First-principles data

Compound	Space group	Functional	Total magnetic moment per atom [μB/atom]
Pb3Y4O12	P-1	DFT (r2SCAN)	0.00
NaTaO2(SO4)	I4/mcm	DFT (r2SCAN)	0.00
Cu7Ge2	C2/m	DFT (r2SCAN)	0.00
ScSbO3	Pnma	HSE06+D3	0.00